{"formula": "gaseous Zr(tBu)(OMe)3", "case": "name: (tert-butyl)trimethoxozirconium", "xc": "ωB97M-V without VV10//ωB97X-D3(BJ)", "dipole moment μ [D]": 1.88}
{"formula": "gaseous Ti(CH3NCH2)(N(CH3)2)Cl2", "xc": "ωB97X-D3(BJ)", "μ [D]": 6.89}
{"formula": "gaseous ScCp2(SiH3)", "case": "name: bis(cyclopentadienyl)(silyl)scandium", "xc": "ωB97M-V without VV10//ωB97X-D3(BJ)", "dipole moment μ [D]": 4.41}
{"formula": "gaseous RhH(GeH3)(MeCp)", "xc": "ωB97X-D3(BJ)", "remark": "a species has a lower, rearranged form; a species has a lower isomer", "μ [D]": 3.64}